compound; symmetry; system; functional; remark; quadrupole coupling eQVzz/h of ⁶⁹Ga [MHz]; net spin on the atom (in its Voronoi cell) [electrons]
wurtzite GaN; P63mc; Mg on Ga's site next to a vacancy of N, charge +1, spin 1/2, about Cs symmetry, nucleus: Ga with 4 N at 1.93 to 2.00 Å, 6.25 Å from the atom with the most spin; r2SCAN on HSE06 geometries; this charge is never the stable one; 14.8; 0.004
monoclinic Ga₂O₃; -; P_O, charge +2, spin 1/2, on the O site with 3 Ga at a mean 1.91 Å, about C1 symmetry, nucleus: Ga with 3 O at 1.80 to 1.85 Å and 1 P at 2.24 Å, 2.24 Å from the atom with the most spin; r2SCAN on HSE06 geometries; this charge is never the stable one; 16.0; 0.007
InGaZnO4; P2/m; vacancy of Ga, Ga and Zn ordered in rows, charge -2, spin 1/2, about Cs symmetry, nucleus: Ga with 5 O at 1.81 to 2.15 Å, 2.15 Å from the atom with the most spin; PBEsol on HSE06 geometries; "this charge is never the stable one; a lower, rearranged state exists; the state is in doubt"; -15.9; -0.005